When FeCu2Zn in No. 123 is calculated with MACE-MPA-0 (machine-learned potential), the bulk modulus B0 is 117 GPa.